Calculated properties

| Crystal | Symmetry | System | Theory | Remark | Result |
|---|---|---|---|---|---|
| trigonal ScInN₂ | P3m1 | neutral missing scandium atom, biaxially strained by -2% in the (0001) plane, cell of 36 atoms | r2SCAN | doubtful | M_tot per cell 3 Bohr magnetons |
| reidite (zirconium orthosilicate) | I4₁/a | neutral missing zirconium atom, 24 atoms per supercell | r2SCAN | - | M_tot per cell 4 Bohr magnetons |
| rhombohedral MgB₂TiO₆ | R3̄ | neutral magnesium-on-titanium antisite defect, 40 atoms per supercell | SCAN | - | M_tot per cell 2 Bohr magnetons; maximum spin magnetic moment on a single atom 0.182 Bohr magnetons |
| MgZnO2 | P-4m2 | Au substituting for Mg, 25% Au | WC | doubtful: the moment doesn't fit the electron count, so bands are partly filled on this k-mesh | M_tot per cell 0.783 Bohr magnetons; maximum spin magnetic moment on a single atom 0.273 Bohr magnetons |
| monoclinic tungsten sulfoselenide (WSeS) | C2/m | antimony substituting for selenium (site 1 of 2), 1 in every 8 substituted | PBE+D3(BJ) | doubtful | M_tot per cell 0.498 Bohr magnetons; maximum spin magnetic moment on a single atom 0.057 Bohr magnetons |
| trigonal In₂GaP₂Sb | P3m1 | neutral missing phosphorus atom (next to 1 Ga and 3 In), 24 atoms per supercell | PBEsol | doubtful: the moment doesn't fit the electron count, so bands are partly filled on this k-mesh | M_tot per cell 0.750 Bohr magnetons; maximum spin magnetic moment on a single atom 0.073 Bohr magnetons |
| trigonal GaAlPAs | P3m1 | sulfur substituting for arsenic, 1 in every 9 substituted | HSE06 | doubtful | M_tot per cell 0.000 Bohr magnetons; maximum spin magnetic moment on a single atom 0.000 Bohr magnetons |
| rhombohedral ZnTlGaO₄ | R3m | nitrogen substituting for oxygen (next to 1 Ga), 1 in every 16 substituted | PBE | - | M_tot per cell 1 Bohr magnetons; maximum spin magnetic moment on a single atom 0.337 Bohr magnetons |
| trigonal MoSi₃C₄ | P3m1 | neutral copper at an interstitial site, 32 atoms per supercell | PW91 | - | M_tot per cell 0.000 Bohr magnetons; maximum spin magnetic moment on a single atom 0.000 Bohr magnetons |
| sinoite (disilicon dinitride oxide) | - | chlorine substituting for oxygen, 1 in every 6 substituted | PBE | - | M_tot per cell 1 Bohr magnetons; maximum spin magnetic moment on a single atom 0.161 Bohr magnetons |
| tetragonal Mg₂CdO₃ | I4/mmm | neutral missing cadmium atom, 30 atoms per supercell | LDA | doubtful: the moment doesn't fit the electron count, so bands are partly filled on this k-mesh | M_tot per cell 0.963 Bohr magnetons; maximum spin magnetic moment on a single atom 0.114 Bohr magnetons |
| rhombohedral ScGaZnO₄ | R3m | lead substituting for scandium, 1 in every 4 substituted | HSE06 | doubtful | M_tot per cell 0.500 Bohr magnetons; maximum spin magnetic moment on a single atom 0.120 Bohr magnetons |
| trigonal Ga₆P₅As | P3m1 | neutral gallium-on-phosphorus antisite defect (site 3 of 5), 36 atoms per supercell | LDA | doubtful: the moment doesn't fit the electron count, so bands are partly filled on this k-mesh | M_tot per cell 0.865 Bohr magnetons; maximum spin magnetic moment on a single atom 0.095 Bohr magnetons |
| w-aluminum nitride | - | carbon substituting for nitrogen, 1 in every 18 substituted | PBEsol | - | M_tot per cell 0.998 Bohr magnetons; maximum spin magnetic moment on a single atom 0.274 Bohr magnetons |
| monoclinic Li₄H₈O₄Br₃Cl | Pm | nickel substituting for lithium (site 3 of 3), 25% Ni doping | PBEsol | - | M_tot per cell 1 Bohr magnetons; maximum spin magnetic moment on a single atom 0.893 Bohr magnetons |
| Sn3SiC4 | P-43m | neutral C vacancy, 32-atom cell | PBEsol | doubtful: the moment doesn't fit the electron count, so bands are partly filled on this k-mesh | M_tot per cell 0.666 Bohr magnetons; maximum spin magnetic moment on a single atom 0.093 Bohr magnetons |
| In5NP2As2 | Cm | neutral In-on-As antisite (site 2 of 2), 30-atom cell | SCAN | doubtful | M_tot per cell 0.444 Bohr magnetons; maximum spin magnetic moment on a single atom 0.058 Bohr magnetons |
| monoclinic KH₂N | P2₁/m | neutral nitrogen self-interstitial, 32 atoms per supercell | r2SCAN | - | M_tot per cell 1 Bohr magnetons; maximum spin magnetic moment on a single atom 0.319 Bohr magnetons |
| anatase HfO2 | I41/amd | Nb substituting for Hf, 1 in 10 | PBE | - | M_tot per cell 0.999 Bohr magnetons; maximum spin magnetic moment on a single atom 0.682 Bohr magnetons |
| Hf5SiN8 | F-43m | neutral Si-on-N antisite (next to 4 Hf), 28-atom cell | HSE06 | doubtful | M_tot per cell 0.000 Bohr magnetons; maximum spin magnetic moment on a single atom 0.000 Bohr magnetons |
| tetragonal Mg₃MnTe₄ | P4̄m2 | neutral hydrogen at an interstitial site, 32 atoms per supercell | LDA | - | M_tot per cell 1 Bohr magnetons; maximum spin magnetic moment on a single atom 3.864 Bohr magnetons |
| trigonal TiSn₂S₄Se₂ | P3̄m1 | neutral missing titanium atom, 36 atoms per supercell | LDA | doubtful: the moment doesn't fit the electron count, so bands are partly filled on this k-mesh | M_tot per cell 1.033 Bohr magnetons; maximum spin magnetic moment on a single atom 0.193 Bohr magnetons |
| beta-Ga2O3 | C2/m | neutral Ga vacancy (6-fold site), 30-atom cell | PBEsol | - | M_tot per cell 3 Bohr magnetons; maximum spin magnetic moment on a single atom 0.487 Bohr magnetons |
| tetragonal SiC₇ | P4̄2m | neutral missing silicon atom, biaxially strained by -1% in the (001) plane, cell of 32 atoms | PBEsol | - | M_tot per cell 2 Bohr magnetons; maximum spin magnetic moment on a single atom 0.174 Bohr magnetons |
| rhombohedral MnBi₂Te₄ | R3̄m | neutral tellurium-on-manganese antisite defect, 28 atoms per supercell | PBE+D3(BJ) | doubtful: the moment doesn't fit the electron count, so bands are partly filled on this k-mesh | M_tot per cell 14.56 Bohr magnetons; maximum spin magnetic moment on a single atom 3.974 Bohr magnetons |
| monoclinic Be₂Zn₆S₆TeSe | Pm | bismuth substituting for sulfur (site 4 of 6), 1 in every 12 substituted | PBE | doubtful | M_tot per cell 0.384 Bohr magnetons; maximum spin magnetic moment on a single atom 0.108 Bohr magnetons |
| β-Y2Si2O7 | C2/m | Al substituting for Si, 1 in 6 | PBEsol | - | M_tot per cell 1 Bohr magnetons; maximum spin magnetic moment on a single atom 0.291 Bohr magnetons |
| cubic Fe₄Co₃Pd | Im3̄m | neutral missing cobalt atom, 32 atoms per supercell | LDA | - | M_tot per cell 64.52 Bohr magnetons; maximum spin magnetic moment on a single atom 2.725 Bohr magnetons |
| AlF3 | Pm-3m | Zn substituting for Al, 25% Zn | PW91 | doubtful: a missing or small moment may come from starting with too little spin, or none | M_tot per cell 0.000 Bohr magnetons; maximum spin magnetic moment on a single atom 0.000 Bohr magnetons |
| trigonal WMoSe₃Te | P3m1 | niobium substituting for molybdenum (next to 6 Se), 1 in every 6 substituted | rev-vdW-DF2 | doubtful | M_tot per cell 0.249 Bohr magnetons; maximum spin magnetic moment on a single atom 0.062 Bohr magnetons |
| tetragonal Al₄P₃As | P4̄m2 | germanium substituting for phosphorus (site 2 of 2), +1.5% biaxial strain in the (001) plane, 1/12 doping | BLYP | doubtful | M_tot per cell 0.296 Bohr magnetons; maximum spin magnetic moment on a single atom 0.070 Bohr magnetons |
| rhombohedral aluminium carbide | - | neutral missing aluminum atom (site 2 of 2), 28 atoms per supercell | revPBE | doubtful | M_tot per cell 0.299 Bohr magnetons; maximum spin magnetic moment on a single atom 0.066 Bohr magnetons |